DFT results

r²SCAN run on Sc₈C₃NS₄ in R3̄m finished: 3d-projected electron count per Sc site in the occupied bands = 1.6, DOS-weighted average of E − EF over occupied Sc 3d states = -3.24 eV, 2p-projected electron count per C site in the occupied bands = 3.5, DOS-weighted average of E − EF over occupied C 2p states = -2.28 eV, 2p-projected electron count per N site in the occupied bands = 4.3, DOS-weighted average of E − EF over occupied N 2p states = -3.72 eV
r²SCAN run on ZrZnAl in P6₃/mmc finished: Vzz(Zr) = -11.7 ×10²¹ V/m², electric field gradient asymmetry η at the zirconium nucleus = 0.00, magnitude of e²qQ/h at the Zr site = 49.9 MHz, highest ν_NQR(Zr) = 15.0 MHz, Vzz(Zn) = 2.94 ×10²¹ V/m², electric field gradient asymmetry η at the zinc nucleus = 0.00
r²SCAN run on Y₂IrCu₃Ga₄ in P4̄m2 finished: Re εr at 633 nm wavelength = -8.2, Im(ε) at 633 nm = 13
r2SCAN+rVV10 run on C₁₆H₁₆Cl₂N₄ in P1̄ finished: electron density-of-states effective mass = 4.8 m_e, effective density of states in the conduction band at 300 K = 2.6e+20 cm⁻³, energy offset of the second conduction band from the first = 0.08 eV, effective hole mass = 33 m_e, effective hole mass for density of states calculations = 14 m_e, NV (300 K) = 1.3e+21 cm⁻³
r2SCAN+U+rVV10 run on RbNa₂MnI₆ in P1 finished: calculated full band gap of the gapped spin channel = 3.20 eV
r2SCAN+rVV10 run on BaBiAlSe₄ in P2₁/m finished: energy offset between the first and second valence bands = 0.10 eV
r²SCAN run on Ba₅Si₂N₆ in C2/m finished: electron density-of-states effective mass = 1.4 m_e, effective density of states in the conduction band at 300 K = 4e+19 cm⁻³, energy offset of the second conduction band from the first = 0.10 eV, effective hole mass = 1.6 m_e, effective hole mass for density of states calculations = 1.7 m_e, NV (300 K) = 5.5e+19 cm⁻³
r2SCAN+rVV10 run on Ag₄TiTe₄ in I4̄2m finished: band gap pressure coefficient = -4.4 meV/GPa, calculated ∂Eg/∂(ln V) = 0.20 eV, calculated dE_g^dir/d ln V = -0.66 eV, bulk modulus = 45.3 GPa
r2SCAN shifted to the HSE06 gap run on YNbN₂ in P6₃/mmc finished: long-wavelength refractive index = 4.13, high-frequency dielectric constant = 17.0, 589 nm refractive index = 4.45, long-wavelength birefringence = 0.546, Δn at 589 nm = 0.020, absorption threshold for vertical transitions at α = 1 μm⁻¹ = 0.78 eV
r2SCAN+rVV10 run on ScPSe2S2 in P-1 finished: Vzz(Sc) = 1.68 ×10²¹ V/m², electric field gradient asymmetry η at the scandium nucleus = 0.65, magnitude of e²qQ/h at the Sc site = 8.92 MHz, highest ν_NQR(Sc) = 1.83 MHz, Vzz(P) = -1.23 ×10²¹ V/m², electric field gradient asymmetry η at the phosphorus nucleus = 0.23
r2SCAN+rVV10 run on K3PrTb2Se6 in C2/m (remark: 4f levels left out) finished: energy above the convex hull = 3 meV per atom, crystallographic density Dx = 4.94 g/cm3
r2SCAN+rVV10 run on RbNaSrBr₄ in P2₁/m finished: dNN(Na–Br) = 2.74 Å, dNN(Sr–Br) = 3.04 Å, dNN(Rb–Br) = 3.31 Å
r²SCAN run on GdPtGe₂ in Immm finished: calculated band gap Eg = 0.0 eV
r2SCAN+U run on CsPuO2(CO3) in P63/mmc finished: net spin moment = 0.0 μB per atom
r²SCAN run on NbMo₂Si₆ in C222 finished: ΔHf = -0.5 eV per atom
r²SCAN run on YPd₂Ga₂ in I4/mmm finished: 4p-projected electron count per Ga site in the occupied bands = 2.3, DOS-weighted average of E − EF over occupied Ga 4p states = -2.98 eV